Q: What does SCAN give for Rb5NaSe3 [P-62m] (remark: doubtful: it includes the strain energy of another functional's geometry)?
A: The E_form is -1.09 eV/atom.

In the lab, MoN (phase not stated) shows a formation enthalpy of -17 kcal/mol.
Task: estimate the PET-OMat-S (machine-learned potential) result for delta-MoN [P63mc, #186].
Answer: E_form -0.49 eV/atom

Task: estimate the MACE-MPA-0 (machine-learned potential) result for Ag3NO4 [P-43n, #218].
Answer: E_form -0.14 eV/atom

Task: estimate the PBEsol result for Ir2PtTiSi4 [Pm, #6].
Answer: E_form -0.69 eV/atom

Task: estimate the PBE result for Al3Ga4P3As4 [R3m, #160].
Answer: E_form -0.44 eV/atom

Q: What does r2SCAN+rVV10 give for MoSnSe3Te [P3m1, #156]?
A: The E_form is -0.30 eV/atom.

Measurements on NaBH8O7 (P-1) find a formation enthalpy of -2112 kJ/mol (triclinic, single crystal).
Task: estimate the LDA result for NaBH8O7 [P-1, #2] (remark: doubtful: it includes the strain energy of another functional's geometry).
Answer: E_form -1.50 eV/atom

Q: What does PBEsol give for Pb4As2O [I4/mmm, #139]?
A: The E_form is -0.18 eV/atom.

Task: estimate the PBE result for ordered K0.5Li0.5TaO3 [R32, #155].
Answer: E_form -2.60 eV/atom

Q: What does SevenNet-l3i5 (machine-learned potential) give for TlCuAl2O4 [P-6m2]?
A: The E_form is -2.01 eV/atom.

Q: What does PBEsol give for SnIn2Ag2Sb [P-4m2, #115]?
A: The E_form is 0.00 eV/atom.

Q: What does PET-OMAD-S (machine-learned potential) give for MgHgS2 [R3m]?
A: The E_form is -0.80 eV/atom.

Q: What does PBEsol give for Al2RuB6 [R-3m, #166]?
A: The E_form is -0.04 eV/atom.

Q: What does PBEsol give for ordered Sr0.5Ca0.5Al2Si2 [P2/m, #10] (remark: doubtful: it includes the strain energy of another functional's geometry)?
A: The E_form is -0.30 eV/atom.

Q: What does PBEsol give for In4N3Sb [P3m1, #156] (remark: doubtful: it includes the strain energy of another functional's geometry)?
A: The E_form is 0.12 eV/atom.

Task: estimate the PET-OMAD-S (machine-learned potential) result for Ti2ZrVSi4 [Pmmm].
Answer: E_form -0.52 eV/atom

Q: What does PBEsol give for SnCdSSe [R3m, #160]?
A: The E_form is -0.47 eV/atom.

Task: estimate the PBEsol result for TaWCo6 [P-6m2].
Answer: E_form -0.21 eV/atom

Q: What does r2SCAN+rVV10 give for Hf4S7Se [P3m1]?
A: The E_form is -1.84 eV/atom.

Q: What does PET-OMat-S (machine-learned potential) give for PtHfSi [F-43m, #216]?
A: The E_form is -1.02 eV/atom.

Task: estimate the PBEsol result for TaTiLaO6 [P312, #149] (remark: doubtful: it includes the strain energy of another functional's geometry).
Answer: E_form -3.25 eV/atom

Q: What does rSCAN give for In6Te7 [P21/m] (remark: doubtful: it includes the strain energy of another functional's geometry)?
A: The E_form is -0.36 eV/atom.

As measured, MoC (P-6m2) has a formation enthalpy of -8.4 kJ/mol (simple hexagonal, 298 K).
Q: What does PBE give for γ-MoC?
A: The E_form is -0.19 eV/atom.

Q: What does PBE+U give for ZnCo3Eu3 [Cmcm, #63]?
A: The E_form is 0.06 eV/atom.